[DFT-LDA] polar orthorhombic (Pca21) HfO2 with Ba on 3.12% of the cation sites and compensating vacancies on 1.56% of the O sites, (001) film at 0% biaxial strain, one quasi-random Hf31BaO63 cell, uniform polarization reversal with oxygen crossing the cation planes, through Pbcm (remark: the same calculation in r2SCAN+rVV10 missed its lab check; real films switch at far lower fields): homogeneous-switching coercive field from the path's steepest slope, forward = 21.4 MV/cm, ideal coercive field from the steepest point of the switching energy profile, backward = 19.7 MV/cm
[r²SCAN+rVV10] polar orthorhombic (Pca21) HfO2 with Sr on 3.12% of the cation sites and compensating vacancies on 1.56% of the O sites, (111) film at -1% biaxial strain, one quasi-random Hf31SrO63 cell, uniform polarization reversal with the polar and spacer layers swapping roles (remark: this method missed its lab check; real films switch at far lower fields): homogeneous-switching coercive field from the path's steepest slope, forward = 15.4 MV/cm, ideal coercive field from the steepest point of the switching energy profile, backward = 12.7 MV/cm
[DFT-LDA] germanium-doped wurtzite GaN (6.25% of the cation sites) with 2.08% compensating cation vacancies, stress-free, one quasi-random Ga44Ge3N48 cell, uniform polarization reversal through the layered hexagonal structure (remark: the same calculation in r2SCAN+rVV10 missed its lab check; real films switch at far lower fields): homogeneous-switching coercive field from the path's steepest slope, forward = 38.9 MV/cm, ideal coercive field from the steepest point of the switching energy profile, backward = 38.8 MV/cm
[r²SCAN+rVV10] La,Ge-codoped polar orthorhombic (Pca2_1) Hf₀.₅Zr₀.₅O₂ with La on 6.25% and Ge on 3.12% of the cation sites and compensating vacancies on 1.56% of the O sites, stress-free, one quasi-random Zr15Hf14La2GeO63 cell, uniform polarization reversal with oxygen crossing the cation planes, through Pbcm (remark: this method missed its lab check; real films switch at far lower fields): homogeneous-switching coercive field from the path's steepest slope, forward = 12.3 MV/cm, ideal coercive field from the steepest point of the switching energy profile, backward = 15.9 MV/cm
[r²SCAN+rVV10] Zr-doped polar orthorhombic (Pca2_1) HfO₂ with Zr on 50% of cation sites, the dopants filling adjacent cation planes normal to the polar phase's c axis in turn, stress-free, Hf16Zr16O64 cell, uniform polarization reversal with oxygen crossing the cation planes, through Pbcm (remark: this method missed its lab check; real films switch at far lower fields): homogeneous-switching coercive field from the path's steepest slope, forward = 15.6 MV/cm, ideal coercive field from the steepest point of the switching energy profile, backward = 15.6 MV/cm
[DFT-LDA] polar orthorhombic ZrO₂ (space group 29) with cation-site Ca at 3.12% and compensating O vacancies on 1.56% of the O sublattice, (001) film at +2% biaxial strain, one quasi-random Zr31CaO63 cell, uniform polarization reversal with oxygen crossing the cation planes, through Pbcm (remark: the same calculation in r2SCAN+rVV10 missed its lab check; real films switch at far lower fields): homogeneous-switching coercive field from the path's steepest slope, forward = 14.3 MV/cm, ideal coercive field from the steepest point of the switching energy profile, backward = 14.3 MV/cm
[r2SCAN meta-GGA] polar orthorhombic (Pca21) HfO2 with Ti on 6.25% of the cation sites, (111) film at 0% biaxial strain, one quasi-random Hf30Ti2O64 cell, uniform polarization reversal with the polar and spacer layers swapping roles (remark: the same calculation in r2SCAN+rVV10 missed its lab check; real films switch at far lower fields): homogeneous-switching coercive field from the path's steepest slope, forward = 9.4 MV/cm, ideal coercive field from the steepest point of the switching energy profile, backward = 9.3 MV/cm
[r²SCAN+rVV10] polar orthorhombic (Pca21) Hf0.5Zr0.5O2 with Gd on 6.25% of the cation sites and compensating vacancies on 1.56% of the O sites, stress-free, one quasi-random Hf15Zr15Gd2O63 cell, uniform polarization reversal with the polar and spacer layers swapping roles (remark: this method missed its lab check; real films switch at far lower fields): homogeneous-switching coercive field from the path's steepest slope, forward = 10.6 MV/cm, ideal coercive field from the steepest point of the switching energy profile, backward = 7.9 MV/cm
[r²SCAN+rVV10] polar orthorhombic (Pca21) HfO2 with Sc on 6.25% of the cation sites, compensating vacancies on 1.56% of the O sites and uncompensated vacancies on 3.12% of the O sites, stress-free, one quasi-random Hf30Sc2O61 cell, uniform polarization reversal with oxygen crossing the cation planes, through Pbcm (remark: this method missed its lab check; real films switch at far lower fields): homogeneous-switching coercive field from the path's steepest slope, forward = 17.5 MV/cm, ideal coercive field from the steepest point of the switching energy profile, backward = 16.7 MV/cm
[DFT (PBEsol)] polar orthorhombic (Pca21) Hf0.5Zr0.5O2 with La on 6.25% of the cation sites and compensating vacancies on 1.56% of the O sites, (111) film at -3% biaxial strain, one quasi-random Hf15Zr15La2O63 cell, uniform polarization reversal with oxygen crossing the cation planes, through Pbcm (remark: the same calculation in r2SCAN+rVV10 missed its lab check; real films switch at far lower fields): homogeneous-switching coercive field from the path's steepest slope, forward = 13.9 MV/cm, ideal coercive field from the steepest point of the switching energy profile, backward = 14.0 MV/cm
[DFT-LDA] polar orthorhombic HfO₂ (space group 29) with cation-site Ca at 3.12% and compensating O vacancies on 1.56% of the O sublattice, (001) film at 0% biaxial strain, one quasi-random Hf31CaO63 cell, uniform polarization reversal through the tetragonal structure (remark: the same calculation in r2SCAN+rVV10 missed its lab check; real films switch at far lower fields): homogeneous-switching coercive field from the path's steepest slope, forward = 14.0 MV/cm, ideal coercive field from the steepest point of the switching energy profile, backward = 11.9 MV/cm
[DFT (PBEsol)] polar orthorhombic (Pca21) HfO2 with Ce on 12.5% of the cation sites, with the dopants filling adjacent cation planes in turn, normal to the polar phase's a axis, stress-free, Hf28Ce4O64 cell, uniform polarization reversal with oxygen crossing the cation planes, through Pbcm (remark: the same calculation in r2SCAN+rVV10 missed its lab check; real films switch at far lower fields): homogeneous-switching coercive field from the path's steepest slope, forward = 16.1 MV/cm, ideal coercive field from the steepest point of the switching energy profile, backward = 16.1 MV/cm
[DFT-LDA] ZrO₂:Ge (Pca2₁, Ge on 6.25% of cation sites), (001) film at 0% biaxial strain, one quasi-random Zr30Ge2O64 cell, uniform polarization reversal with oxygen crossing the cation planes, through Pbcm (remark: the same calculation in r2SCAN+rVV10 missed its lab check; real films switch at far lower fields): homogeneous-switching coercive field from the path's steepest slope, forward = 16.8 MV/cm, ideal coercive field from the steepest point of the switching energy profile, backward = 16.8 MV/cm
[r²SCAN+rVV10] Hf₀.₅Zr₀.₅O₂:Ge (Pca2₁, Ge on 6.25% of cation sites), (001) film at -1% biaxial strain, one quasi-random Hf15Zr15Ge2O64 cell, uniform polarization reversal with the polar and spacer layers swapping roles (remark: this method missed its lab check; real films switch at far lower fields): homogeneous-switching coercive field from the path's steepest slope, forward = 10.5 MV/cm, ideal coercive field from the steepest point of the switching energy profile, backward = 10.1 MV/cm
[DFT (PBEsol)] polar Pca2₁ phase of Hf₀.₅Zr₀.₅O₂ with 12.5 cat.% La and 12.5 cat.% Ta, stress-free, one quasi-random Hf12Zr12La4Ta4O64 cell, uniform polarization reversal with the polar and spacer layers swapping roles (remark: the same calculation in r2SCAN+rVV10 missed its lab check; the polar phase is strongly distorted; the saddle didn't fully converge; real films switch at far lower fields): homogeneous-switching coercive field from the path's steepest slope, forward = 4.0 MV/cm, ideal coercive field from the steepest point of the switching energy profile, backward = 7.2 MV/cm
[r2SCAN meta-GGA] polar orthorhombic Hf₀.₅Zr₀.₅O₂ (space group 29) with cation-site Ca at 3.12% and compensating O vacancies on 1.56% of the O sublattice, stress-free, one quasi-random Zr16Hf15CaO63 cell, uniform polarization reversal with oxygen crossing the cation planes, through Pbcm (remark: the same calculation in r2SCAN+rVV10 missed its lab check; real films switch at far lower fields): homogeneous-switching coercive field from the path's steepest slope, forward = 17.5 MV/cm, ideal coercive field from the steepest point of the switching energy profile, backward = 17.5 MV/cm